Computed values

With r2SCAN+U, we obtain for ZnCrTi(PO4)3 [R3c, rhombohedral] a Js of 0.16 T.

Calculations on Y3Mg3PdZn2 [P-62m, hexagonal] with r²SCAN yield a worst-axis ρ0λ of 18.9 ×10⁻¹⁶ Ω m².

Calculations on C12H12N6O4 [P-1] with r2SCAN+rVV10 yield a number of electrons in occupied 2p states per N atom of 3.1 and a centre of gravity of the occupied N 2p states with respect to the top of the valence band of -4.51 eV.

Calculations on CaMg2TeO6 [R3] with r2SCAN shifted to the HSE06 gap yield a long-wavelength refractive index of 1.78, an ε_inf of 3.18, a RI at 589 nm of 1.81, an optical anisotropy Δn in the long-wavelength limit of 0.018, a 589 nm birefringence of 0.019 and an Abbe value of 48.